Simulation summary

Q: What does PET-OMAD-S (machine-learned potential) give for GaVC2 in Cm, No. 8?
A: The lowest optical phonon at the zone centre (negative if imaginary) is 74.45 cm⁻¹.

Q: What does DFT-r2SCAN give for TiSiC$_2$ in P3m1, #156?
A: The volume is 12 Å³/atom.

Task: estimate the WC result for Li2CuCl3 in P-3m1.
Answer: volume 16 Å³/atom

Q: What does DFT-PBEsol give for TaNbAsP in Imm2, #44 (uniaxial strain ε = -1.5% along [100])?
A: The energy relative to the unstrained cell is 2.823 meV/atom and the uniaxial stress, positive in tension is -3.666 GPa.

Q: What does rev-vdW-DF2 give for manganese bromide (MnBr$_2$) in R-3m, #166 (remark: not the ground state)?
A: The density is 4.484 g/cm³, the mean distance to the nearest neighbour is 2.683 Å, the lattice constant a is 3.833 Å, the lattice constant c is 18.75 Å and the mean distance from the Mn site to its 6 nearest neighbours is 2.683 Å.
Experimentally, it has a = 3.872, c = 18.85 Å (CdCl2 type, with about 0.01 mol% LiBr, hexagonal axes, X-ray powder diffraction). Experimentally, MnBr2 (CdI2 type, P-3m1) has a density of 4.385 g/cm³ (298 K, pycnometry in toluene).

Q: What does DFT-PBEsol give for indium aluminum nitride (InAlN$_2$) in P3m1, #156?
A: The lattice constant a is 3.315 Å, the lattice constant c is 10.85 Å, the density is 5.459 g/cm³ and the mean distance to the nearest neighbour is 1.972 Å.

Task: estimate the PET-OMat-S (machine-learned potential) result for hafnium zirconium nitride (HfZr$_2$N$_3$) in P2$_1$/m, #11 (uniaxial strain ε = +1.5% along [100]).
Answer: energy relative to the unstrained cell 2.342 meV/atom and uniaxial stress, positive in tension 4.203 GPa

Q: What does PET-MAD-S 1.6 (machine-learned potential) give for titanium niobium vanadium silicide (Ti$_2$NbVSi$_8$) in C222, #21 (+4.5% [010]/[100] shear strain)?
A: The energy relative to the unstrained cell is 9.399 meV/atom and the shear stress is 4.994 GPa.

Q: What does DFT-PBE give for rubidium potassium vanadium antimonide (RbKVSb) in Pbcm, #57?
A: The net moment is 0.0 μB/atom.

Task: estimate the revTPSS result for palladium nickel germanide (Pd$_5$NiGe$_3$) in Amm2, #38 (uniaxial strain ε = +2.4% along [010]).
Answer: density of states within about 0.2 eV of the Fermi level 0.233 states/eV per atom

Q: What does PET-OMAD-S (machine-learned potential) give for delafossite CuInO$_2$ ((11-20) plane strained biaxially by +0.75%)?
A: The lowest optical phonon at the zone centre (negative if imaginary) is 117.3 cm⁻¹.

Q: What does DFT-PBE give for the Cu-Ni-Sn compound Cu$_2$NiSn in Pm, #6 (uniaxial strain ε = +0.5% along [100])?
A: The density of states within about 0.2 eV of the Fermi level is 0.489 states/eV per atom.